DFT results

compound; space group; theory; bulk modulus K [GPa]
K3Cu3Nb2O2Te6; I213, #199; r2SCAN; 20
Th2N; P-3m1, #164; r2SCAN; 94
ReFeP; Pnma, #62; r2SCAN; 313
NiTiF8; C2/m; r2SCAN+rVV10; 40
ZrCo7Ga16; I4/mmm, #139; r2SCAN; 107
InTa7Mo2N10; P-6m2, #187; r2SCAN+rVV10; 315
Sc3Se3S; I4132, #214; r2SCAN; 63
CdIn3GeN5; P21, #4; r2SCAN; 146
K2Ba3Ag18; R-3m, #166; r2SCAN+rVV10; 41
TiAlSn; P4/nmm, #129; r2SCAN; 90
TiNi6Pt4ZnAl8; I-4, #82; PBEsol; 184
AgAlS2; Pmc21, #26; r2SCAN+rVV10; 72
GdCu2O4; C2/c, #15; r2SCAN+U; 170
TiMoTc; Cmmm; r2SCAN; 233
Sc2Te3; R-3m, #166; r2SCAN+rVV10; 30
CoPd; P-3m1, #164; r2SCAN; 187